Simulation summary

With B3LYP-D4/C-PCM, we obtain for aqueous [PH(O)2-F]⁻ (dash indicates the target bond, before onset of attack) a length of the P–F bond to the leaving group of 1.624 angstrom.
Calculations on gaseous PF2 (name: phosphorus difluoride) with ωB97X-D3(BJ) yield a distance from the phosphorus centre to a ligand fluorine atom of 1.588 angstrom and a bond angle ∠(F–P–F) of 99 degrees.